First-principles data

We ran DFT-r2SCAN on Ca$_3$Rh$_2$Sn$_7$ in #65 and found that its mean atomic volume is 25 Å^3/atom.
When MnGa$_2$TeS$_3$ in #1 is calculated with DFT-r2SCAN, the bulk modulus K is 41 GPa.